Simulation summary

compound, system, functional, remark, "decadic logarithm of the reverse reaction rate constant, k in s⁻¹, at 250 °C"
clean (100) surface of TiN, "reaction Mo(cht)(CO)3 → Mo(cht)(CO)2* + CO* (Mo(cht)(CO)3 = tricarbonyl(cycloheptatriene)molybdenum), A = 1.16 nm², P = 10 Pa", transition-state theory on rev-vdW-DF2//r²SCAN+rVV10, this method missed its lab check on sticking probabilities, -2.8